Computed values

| compound | theory | remark | 0 K bond dissociation energy [eV] |
|---|---|---|---|
| gas-phase dissociation CoCp(CO)(NH3) → CoCp(NH3) + CO | r²SCAN-D4//ωB97X-D3(BJ) | not checked against measurements; a ground state's spin is unsure | 1.65 |